Q: What does r²SCAN+U give for TcMnO3 (space group Pnma)?
A: The largest atomic moment is 4.17 μB, the magnetisation is 0.00 T and the lead of parallel spins over the best other order is -152 meV per magnetic atom.

Q: What does HSE06 give for InCsO2 (space group I-42d)?
A: The theoretical band gap is 3.4 eV.

Q: What does r²SCAN give for Ti2W2C3 (space group R-3m)?
A: The bulk modulus is 301 GPa.

Q: What does r²SCAN+rVV10 give for Ga2AgAs (space group Pmm2)?
A: The volume is 20 Å³/atom.

Task: estimate the BEEF-vdW against the same mixture relaxed again result for W4B (space group Cmcm) (compare: mixture).
Answer: energy in BEEF-vdW above the mixture of its competing phases 22 meV per atom

Q: What does r²SCAN+U give for TiCa3O4 (space group R-3m)?
A: The formation energy is -3.1 eV/atom.

Task: estimate the r²SCAN result for Mn2Ti3N5 (space group P4/mmm).
Answer: largest atomic moment 3.38 μB, magnetisation 0.00 T, size of the spin polarisation at Fermi level 0.00 % and lead of parallel spins over the best other order -46 meV per magnetic atom

Task: estimate the r²SCAN result for PbPd9 (010) (space group Cmmm).
Answer: surface energy 1.3 J/m2

Task: estimate the r²SCAN result for MoCrYN4 (space group Pnma).
Answer: net magnetic moment 0.0 μB/atom

Task: estimate the r²SCAN+U result for CuNdO3 (space group R-3c).
Answer: bulk modulus 182 GPa

Q: What does r²SCAN give for GdLa5O8 (space group P3m1)?
A: The largest atomic moment is 6.90 μB, the magnetisation is 0.00 T and the lead of parallel spins over the best other order is -25 meV per magnetic atom.

Task: estimate the r²SCAN result for La5Ti4N10 (space group I4/mmm).
Answer: theoretical band gap 0.0 eV

Task: estimate the r²SCAN result for Gd3Ni2Pb (space group P21/m).
Answer: volume 24 Å³/atom

Q: What does r²SCAN+U give for Ni2TiO4 (nickel orthotitanate) (space group Cmmm)?
A: The shear modulus is 78 GPa and the Young's modulus is 199 GPa.

Q: What does r²SCAN give for TcPb2O4 (space group P42/mbc)?
A: The volume is 17 Å³/atom.

Q: What does r²SCAN give for ZnCu2Ge2 (space group I41/amd)?
A: The density is 7.16 g/cm³, the energy above competing phases is 235 meV/atom, the cohesive energy is 3.22 eV/atom and the states at Fermi level is 0.31 per eV per atom.

Task: estimate the r²SCAN result for Ga4Pd3Fe (space group R3) (remark: the magnetic order is undecided).
Answer: largest atomic moment 2.44 μB, magnetisation 0.00 T, size of the spin polarisation at Fermi level 0.00 % and lead of parallel spins over the best other order -2 meV per magnetic atom

Task: estimate the r²SCAN+U result for TiFe3O6 (space group Cm).
Answer: density 4.75 g/cm³ and energy above competing phases 98 meV/atom

Task: estimate the r²SCAN result for VAl2MnSe5 (space group P3m1).
Answer: net magnetic moment 0.0 μB/atom

Task: estimate the r²SCAN result for AlCo6Si (space group P4/mmm).
Answer: volume 11 Å³/atom

Q: What does r²SCAN give for Fe3Al4Si (space group C2/c) (no spin)?
A: The density is 5.11 g/cm³, the cohesive energy is 4.05 eV/atom and the states at Fermi level is 0.755 per eV per atom.

Q: What does r²SCAN+U give for OsCrO4 (space group P2/c)?
A: The shear modulus is 109 GPa and the Young's modulus is 281 GPa.

Q: What does r²SCAN give for Y13Gd3O23 (space group P1) (remark: the magnetic order is undecided)?
A: The net magnetic moment is 0.2 μB/atom.

Q: What does r²SCAN+DMFT at 600 K with a fixed double counting give for Co7Ge2 (space group C2/m) (double counting: fixed, bands: r2scan, kelvin: 600)?
A: The magnetic ions' share of the states at the poorer edge of the gap by DMFT, taken as 0 if there is no gap or a wide band sets it is 0.00 %.

Q: What does r²SCAN+rVV10 give for GdCu3O3 (space group P2/c)?
A: The density is 6.59 g/cm³, the energy above competing phases is 62 meV/atom and the cohesive energy is 5.24 eV/atom.

Task: estimate the the learned potential PET-MAD, at its own relaxed structure and not DFT's result for RuCaBa2Sb3 (space group Cm).
Answer: volume in a learned potential, at its own relaxed structure 32.92 Å³ per atom, formation energy in a learned potential, at its own relaxed structures -0.808 eV per atom and energy above rivals in a learned potential, at its own relaxed structures 229 meV per atom

Task: estimate the r²SCAN result for BiNbTa6 (211) (space group Pmm2).
Answer: surface energy 2.3 J/m2

Q: What does r²SCAN give for CoMn3Ce2B12 (space group Pmm2)?
A: The formation energy is -0.6 eV/atom.

Q: What does r²SCAN give for Cr5Si3 (210) (space group F222)?
A: The work function is 4.5 eV.

Task: estimate the r²SCAN result for A15 GaNb3 (210).
Answer: work function 4.1 eV

Q: What does r²SCAN give for YZrSiO4(PO4) (space group I-4m2)?
A: The formation energy is -3.3 eV/atom.

Task: estimate the r²SCAN result for VTi3O5 (space group Cm).
Answer: theoretical band gap 0.0 eV